{"formula": "amorphous Al2O3 with 7.2 OH per nm²", "case": "reaction C8H11O3Si* + H* → C8H12O3Si at a full inhibitor layer of trimethoxy(phenyl)silane (bound by SiPh(OMe)3 + H* → SiC8H11O2* + CH4O; 1.8 per nm²), 1.11 nm² cell", "xc": "transition-state theory on rev-vdW-DF2//r2SCAN+rVV10", "remark": "r2SCAN+rVV10 missed its lab check on layers' densities and losses; one patch of a glass that a learned potential made; the slab has a lower form", "forward Arrhenius activation energy at 250 °C [eV]": 0.47, "base-10 logarithm of the forward rate constant in s⁻¹ at 250 °C": 8.4, "log10 of the backward rate constant (s⁻¹) at 250 °C": 12.8, "Arrhenius activation energy of the gaseous product's desorption step, 250 °C [eV]": 1.18, "decadic logarithm of the rate constant for release of the gaseous product from the surface in s⁻¹ at 250 °C": 8.8}
{"formula": "bare W(110)", "case": "reaction [C5H8N]* + Hf(NMe2)4 → NMe2* + [C5H8N]Hf(NMe2)3* (Hf(NMe2)4 = tetrakis(dimethylamido)hafnium) at a full inhibitor layer of pentanenitrile (bound by BuCN → C5H8N* + ½ H2; 2.7 per nm²), 1.48 nm² cell", "xc": "optB88-vdW//r2SCAN+rVV10", "remark": "not checked against measurements", "reaction energy from the separated reactants to the adsorbed products [eV]": 0.29}
{"formula": "hydroxylated w-ZnO(0001) with 5.6 bridging OH nm⁻²", "case": "MoCl5 adsorbed on a full inhibitor layer of (dimethylamino)trimethylsilane (bound by SiMe3(NMe2) + H* → SiC3H9* + C2H7N; 2.8 per nm²), in-plane cell area 1.44 nm², pressure of the gas 10 Pa", "xc": "transition-state theory on r2SCAN+rVV10", "remark": "not checked against measurements; the polar slab has an unscreened field; with estimated vibrations", "log₁₀ of the equilibrium fractional surface coverage of the undissociated molecule at 400 °C, reactions excluded": -10.0}
{"formula": "OH-terminated amorphous InGaZnO₄ (6.9 OH nm⁻²)", "case": "reaction O-H* + Hf(MeCp)2Me(OMe) → O-Hf(MeCp)2(OMe)* + CH4 (Hf(MeCp)2Me(OMe) = methoxo(methyl)bis(methylcyclopentadienyl)hafnium), in-plane cell area 1.16 nm², pressure of the gas 10 Pa", "xc": "transition-state theory on HSE06-D3(BJ)//r2SCAN+rVV10", "remark": "r2SCAN+rVV10 missed its lab check on sticking probabilities; one patch of a glass that a learned potential made; the slab has a lower form", "log10 of the net rate per site in s⁻¹ at 150 °C, ignoring competing reactions": 4.1, "log10 of the net rate per site in s⁻¹ at 250 °C, ignoring competing reactions": 3.4, "log10 of the net rate per site in s⁻¹ at 350 °C, ignoring competing reactions": 2.1, "log10 of the net rate per site in s⁻¹ at 450 °C, ignoring competing reactions": 1.0}
{"formula": "bare ruthenium(0001)", "case": "bis(acetylacetonato)dioxomolybdenum adsorbed, 1.57 nm² periodic slab model", "xc": "rev-vdW-DF2//r2SCAN+rVV10", "remark": "this method missed its lab check on desorption; a bond of the adsorbed molecule is much longer than in the gas", "molecular adsorption energy (negative if bound) [eV]": -3.20}
{"formula": "clean TiN(100)", "case": "MoO2Cl2 adsorbed on a full inhibitor layer of pyrrole (bound by pyrrole → C4H4N* + ½ H2; 3.9 per nm²), less one molecule per cell,, 1.78 nm² periodic slab model", "xc": "transition-state theory on rev-vdW-DF2//r2SCAN+rVV10", "remark": "not checked against measurements; with estimated vibrations", "Arrhenius desorption activation energy of the intact molecule at 400 °C [eV]": 3.01, "log10 k_des (k_des in s⁻¹) for desorption of the intact molecule at 250 °C": -9.9, "log10 k_des (k_des in s⁻¹) for desorption of the intact molecule at 400 °C": -3.4, "log10 k_des (k_des in s⁻¹) for desorption of the intact molecule at 550 °C": 0.7}
{"formula": "amorphous Ta2O5 with 4.7 OH per nm²", "case": "reaction O-H* + MoCl5 → O-MoCl4* + HCl at a full inhibitor layer of trimethoxy(propyl)silane (bound by Si(nPr)(OMe)3 + H* → SiC5H13O2* + CH4O; 1.6 per nm²), less one molecule per cell,, 1.27 nm² cell, gas at 10 Pa", "xc": "transition-state theory on r2SCAN+rVV10", "remark": "not checked against measurements; one patch of a glass that a learned potential made; the slab has a lower form; with estimated vibrations", "log10 of the net rate per site in s⁻¹ at 250 °C, ignoring competing reactions": 4.1, "log10 of the net rate per site in s⁻¹ at 400 °C, ignoring competing reactions": 4.1, "log10 of the net rate per site in s⁻¹ at 550 °C, ignoring competing reactions": 4.0}
{"formula": "bare cobalt(0001)", "case": "reaction Ru(tmm)(CO)3 → Ru(tmm)(CO)2* + CO* (Ru(tmm)(CO)3 = tricarbonyl(trimethylenemethane)ruthenium) at a full inhibitor layer of butylphosphonic acid (bound by BuPO3H2 → PC4H10O3* + ½ H2; 5.4 per nm²), 1.47 nm² periodic slab model", "xc": "r2SCAN+rVV10", "remark": "not checked against measurements; a surface atom is drawn up, over an unknown barrier; from a constrained structure, not a true saddle", "ΔE_TS (vs. separated reactants) [eV]": 3.82, "energy barrier with respect to the adsorbed state [eV]": 4.16, "transition-state energy difference between the inhibited and uninhibited surfaces (inhibited − uninhibited, each at its best site) [eV]": 6.50}
{"formula": "β-Si3N4(0001) with 6.0 OH and 6.0 NH per nm², carrying the product of O-H* + Mo(C6H6)2 → O-Mo(C6H6)(C6H6·H)*", "case": "reaction Mo(C6H6)(C6H6·H)* + H2 → Mo(C6H6·H)(H2)* + C6H6 (with the co-reactant's H-H bond parted), in-plane cell area 1.50 nm², pressure of the gas 10 Pa", "xc": "transition-state theory on HSE06-D3(BJ)//r2SCAN+rVV10", "remark": "not checked against measurements; a lower path may exist; a structure isn't fully relaxed; its electronic state is in doubt; the saddle may be that of another motion; the slab has a lower form", "Arrhenius E_a of the reaction from the adsorbed state at 250 °C [eV]": 0.81, "log k (base 10, k in s⁻¹) for the surface reaction from the adsorbed state at 250 °C": 4.4, "log10 of the backward rate constant (s⁻¹) at 250 °C": 4.6, "log10 of the reactive sticking probability at 250 °C": -8.3}
{"formula": "(1̄11) facet of monoclinic HfO₂ bearing 2.3 terminal and 2.3 bridging hydroxyl (OH) groups per square nanometer", "case": "reaction Ru(tmm)(CO)3 → Ru(tmm)(CO)2* + CO (Ru(tmm)(CO)3 = tricarbonyl(trimethylenemethane)ruthenium) at a full inhibitor layer of (dimethylamino)trimethylsilane (bound by SiMe3(NMe2) + H* → SiC3H9* + C2H7N; 3.1 per nm²), less one molecule per cell,, in-plane cell area 1.31 nm², pressure of the gas 10 Pa", "xc": "transition-state theory on rev-vdW-DF2//r2SCAN+rVV10", "remark": "not checked against measurements; the reference layer relaxed to a lower form; with estimated vibrations", "log10 of the net rate per site in s⁻¹ at 150 °C, ignoring competing reactions": -26.8, "log10 of the net rate per site in s⁻¹ at 250 °C, ignoring competing reactions": -21.9, "log10 of the net rate per site in s⁻¹ at 350 °C, ignoring competing reactions": -18.5}
{"formula": "bare copper(111)", "case": "reaction RuO4 → RuO3* + O* at a full inhibitor layer of butyltrihydroxysilane (bound by Si(nBu)(OH)3 → SiC4H11O3* + ½ H2; 5.4 per nm²), 1.48 nm² periodic slab model", "xc": "r2SCAN+rVV10", "remark": "not checked against measurements; the inhibitors move aside, over an unknown barrier; the reference layer relaxed to a lower form", "reaction energy from the separated reactants to the adsorbed products [eV]": 1.31}
{"formula": "clean TiC(100)", "case": "reaction HfCp(NMe2)3 → Hf(NMe2)3* + C5H5* (HfCp(NMe2)3 = (cyclopentadienyl)tris(dimethylamido)hafnium), 1.21 nm² periodic slab model", "xc": "r2SCAN+rVV10", "remark": "a structure isn't fully relaxed; the saddle covers only part of the step", "Hf-C interatomic distance at the TS geometry (min. of 5 bonds broken in the reaction) [Å]": 2.89, "longest hafnium–carbon distance in the transition state among the 5 such bonds broken in the reaction [Å]": 4.70, "lower limit on the imaginary-mode wavenumber at the TS [1/cm]": 34}
{"formula": "OH-terminated amorphous SiO₂ (4.1 OH nm⁻²)", "case": "reaction Ru(tmm)(CO)3 → Ru(tmm)(CO)2* + CO (Ru(tmm)(CO)3 = tricarbonyl(trimethylenemethane)ruthenium) at a full inhibitor layer of phenylphosphonic acid (bound by PhPO3H2 + OH* → PC6H6O3* + H2O; 3.4 per nm²), less one molecule per cell,, in-plane cell area 1.45 nm², pressure of the gas 10 Pa", "xc": "transition-state theory on HSE06-D3(BJ)//r2SCAN+rVV10", "remark": "not checked against measurements; a higher saddle may lie on the way; an upper limit; from a constrained structure, not a true saddle; one patch of a glass that a learned potential made; the constraint may raise the top; the slab has a lower form; with estimated vibrations", "log k (base 10, k in s⁻¹) for the surface reaction from the adsorbed state at 250 °C": -19.8}
{"formula": "clean NiAl(110)", "case": "reaction Hf(NMe2)4 → Hf(NMe2)3* + NMe2* (Hf(NMe2)4 = tetrakis(dimethylamido)hafnium) at a full inhibitor layer of butanethiol (bound by BuSH → C4H9S* + ½ H2; 6.5 per nm²), less one molecule per cell,, in-plane cell area 0.92 nm², pressure of the gas 10 Pa", "xc": "transition-state theory on optB88-vdW//r2SCAN+rVV10", "remark": "not checked against measurements; a lower path may exist; a product has no bond to the surface, and might desorb; a surface atom is drawn up, over an unknown barrier; an inhibitor lifts off the surface, over an unknown barrier; an unconfirmed saddle; includes a rearrangement of the surface; the inhibitors move aside, over an unknown barrier; the product can fall back, so it assumes a further step that takes 1 s; the reference layer relaxed to a lower form; with estimated vibrations", "log10 of the net rate per site in s⁻¹ at 150 °C, ignoring competing reactions": -30.2, "log10 of the net rate per site in s⁻¹ at 250 °C, ignoring competing reactions": -28.2, "log10 of the net rate per site in s⁻¹ at 350 °C, ignoring competing reactions": -26.8}
{"formula": "clean CoSi₂(111) whose top three atomic planes are Si, Co and Si, in that order", "case": "reaction [C6H5N]H* + Hf(NMe2)4 → [C6H5N]Hf(NMe2)3* + HNMe2 (Hf(NMe2)4 = tetrakis(dimethylamido)hafnium) at a full inhibitor layer of aniline (bound by aniline → C6H6N* + H*; 3.6 per nm²), in-plane cell area 1.10 nm², pressure of the gas 10 Pa", "xc": "transition-state theory on optB88-vdW//r2SCAN+rVV10", "remark": "not checked against measurements; from a constrained structure, not a true saddle; the final products' energy is unknown; with estimated vibrations", "log10 of the net rate per site in s⁻¹ at 150 °C, ignoring competing reactions": -65.9, "log10 of the net rate per site in s⁻¹ at 250 °C, ignoring competing reactions": -54.8, "log10 of the net rate per site in s⁻¹ at 350 °C, ignoring competing reactions": -47.3}
{"formula": "clean C54-TiSi₂(001)", "case": "reaction Hf(MeCp)2Me2 → Hf(MeCp)2Me* + Me* (Hf(MeCp)2Me2 = dimethylbis(methylcyclopentadienyl)hafnium), 1.57 nm² periodic slab model", "xc": "optB88-vdW//r2SCAN+rVV10", "remark": "not checked against measurements; its electronic state is in doubt; other bonds change too; the slab has a lower form", "reaction energy from the separated reactants to the adsorbed products [eV]": -1.89}
{"formula": "bare NiSi(010), in the setting Pnma, whose b is the shortest axis", "case": "tetrakis(ethylmethylamido)hafnium adsorbed, 2.26 nm² cell", "xc": "transition-state theory on optB88-vdW//r2SCAN+rVV10", "remark": "not checked against measurements; the slab has a lower form", "Arrhenius desorption activation energy of the intact molecule at 250 °C [eV]": 2.35, "log10 k_des (k_des in s⁻¹) for desorption of the intact molecule at 150 °C": -2.9, "log10 k_des (k_des in s⁻¹) for desorption of the intact molecule at 250 °C": 2.5, "log10 k_des (k_des in s⁻¹) for desorption of the intact molecule at 350 °C": 6.1, "log10 k_des (k_des in s⁻¹) for desorption of the intact molecule at 450 °C": 8.7}
{"formula": "bare Pt(111)", "case": "reaction [C4H9O3P]H* + HfCl4 → [C4H9O3P]HfCl3* + HCl at a full inhibitor layer of butylphosphonic acid (bound by BuPO3H2 → PC4H10O3* + ½ H2; 4.8 per nm²), 1.67 nm² cell", "xc": "optB88-vdW//r2SCAN+rVV10", "remark": "not checked against measurements; from a constrained structure, not a true saddle", "ΔE_TS (vs. separated reactants) [eV]": -0.22, "energy barrier with respect to the adsorbed state [eV]": 0.73}
{"formula": "Cu₂O(100) terminated by 5.6 bridging OH per nm² (native Cu oxide model) with the chemisorbed product of MoF₆ at O-H*, namely O-MoF₅*, after HF is eliminated", "case": "reaction MoF5* + H2 → MoHF4* + HF, 1.43 nm² periodic slab model", "xc": "optB88-vdW//r2SCAN+rVV10", "remark": "not checked against measurements; other bonds change too; the precursor's own reaction is doubtful", "ΔE_rxn (separated reactants → separated products) [eV]": 1.84, "energy required to desorb the gaseous product [eV]": 0.77}
{"formula": "bare Mo(110)", "case": "reaction MoF6 → MoF6* (between the inhibitors) at a full inhibitor layer of butanal (bound by butanal → C4H7O* + ½ H2; 5.9 per nm²), less one molecule per cell,, 1.54 nm² cell", "xc": "rev-vdW-DF2//r2SCAN+rVV10", "remark": "not checked against measurements; the adsorbed precursor is ionized, so this holds only at about one per cell; the top may be a constrained point on the way into the layer", "energy barrier with respect to the adsorbed state [eV]": 0.65}
{"formula": "amorphous RuO₂ film on Ru(0001) bearing 3.8 OH/nm² (model of the native oxide on Ru)", "case": "reaction [C6H6N]* + MoCl5 → Cl* + [C6H6N]MoCl4 at a full inhibitor layer of aniline (bound by aniline + OH* → C6H6N* + H2O; 3.8 per nm²), 1.57 nm² periodic slab model", "xc": "optB88-vdW//r2SCAN+rVV10", "remark": "not checked against measurements; a structure isn't fully relaxed; from a constrained structure, not a true saddle; its electronic state is in doubt; one patch of a glass that a learned potential made", "ΔE_TS (vs. separated reactants) [eV]": 0.05}
{"formula": "Si(100)-(2×1) surface with one NH₂ and one H per dimer and all NH₂ groups aligned on one side of the row", "case": "reaction MoO2Cl2 → MoOCl2* + O*, in-plane cell area 1.18 nm², pressure of the gas 10 Pa", "xc": "transition-state theory on HSE06-D3(BJ)//r2SCAN+rVV10", "remark": "r2SCAN+rVV10 missed its lab check on sticking probabilities; an approximate top, which may be no true saddle; its electronic state is in doubt; with estimated vibrations", "Arrhenius E_a of the reaction from the adsorbed state at 250 °C [eV]": 0.53, "log k (base 10, k in s⁻¹) for the surface reaction from the adsorbed state at 250 °C": 7.8, "log10 of the backward rate constant (s⁻¹) at 250 °C": -7.5, "log10 of the reactive sticking probability at 250 °C": -0.1}
{"formula": "amorphous WO3 with 4.1 OH per nm² (a model of tungsten's native oxide)", "case": "reaction Mo(PhEt)2 → Mo(PhEt)* + PhEt (Mo(PhEt)2 = bis(ethylbenzene)molybdenum), 1.46 nm² cell, gas at 10 Pa", "xc": "transition-state theory on optB88-vdW//r2SCAN+rVV10", "remark": "r2SCAN+rVV10 missed its lab check on sticking probabilities; a lower path may exist; an electron probably moves on adsorption; an upper limit; from a constrained structure, not a true saddle; its electronic state is in doubt; one patch of a glass that a learned potential made; the adsorbed molecule is an ion; with estimated vibrations", "log10 of the net rate per site in s⁻¹ at 150 °C, ignoring competing reactions": -0.2, "log10 of the net rate per site in s⁻¹ at 250 °C, ignoring competing reactions": 1.9, "log10 of the net rate per site in s⁻¹ at 350 °C, ignoring competing reactions": 3.1, "log10 of the net rate per site in s⁻¹ at 450 °C, ignoring competing reactions": 2.5}
{"formula": "bare Cu(111) versus amorphous Al2O3 with 7.2 F per nm²", "case": "initial uptake of methoxo(methyl)bis(methylcyclopentadienyl)hafnium with no inhibitor, precursor at 10 Pa", "xc": "transition-state theory on optB88-vdW//r2SCAN+rVV10 (no better than guessing on published processes)", "remark": "r2SCAN+rVV10 missed its lab check on sticking probabilities; first steps on ideal surfaces, not a film's selectivity; one patch of a glass that a learned potential made; the limits are for a further step that takes 1 s or no time; the slab has a lower form; this approach missed its lab check on selectivity; uptake on Cu(111) may be too high; uptake on fluorinated Al2O3 is rough", "lower limit of log10 of the uptake rate on copper (111) over that on fluorinated Al₂O₃ at 150 °C": -10.3, "lower limit of log10 of the uptake rate on copper (111) over that on fluorinated Al₂O₃ at 250 °C": -9.7, "lower limit of log10 of the uptake rate on copper (111) over that on fluorinated Al₂O₃ at 350 °C": -9.3, "upper limit of log10 of the precursor uptake rate on Cu(111) divided by that on the fluorinated Al₂O₃ surface at 150 °C": -2.1, "upper limit of log10 of the precursor uptake rate on Cu(111) divided by that on the fluorinated Al₂O₃ surface at 250 °C": -3.1, "upper limit of log10 of the precursor uptake rate on Cu(111) divided by that on the fluorinated Al₂O₃ surface at 350 °C": 5.1}